{"formula": "TaS2", "sg": "R-3m, rhombohedral", "case": "2D sheet, N = 3 layers", "xc": "vdW-DF-cx", "electronic DOS in a window of about ±0.2 eV centered on the Fermi energy [states/eV per atom]": 0.497}